Computed values

With BEEF-vdW, we obtain for B20 CrGe [P213] an electronic density of states near the Fermi level (within about 0.2 eV) of 0.933 states/eV per atom, a spin polarization ratio near the Fermi energy of 42.48 % and a maximum local spin moment of 1.026 μ_B.